Computed values

elementary step SiH₃SiH₂* → SiH₃* + SiH₂* on Ni-terminated δ-phase Ni₂Si(100) (b < a < c setting) by r2SCAN+rVV10//rev-vdW-DF2 (remark: the same calculation in rev-vdW-DF2 missed its lab check; a bond is so stretched that an adsorbate may be little more than its pieces; the barrier may be too low, as DFT didn't follow the whole path) -> activation barrier from the adsorbed reactant 0.41 eV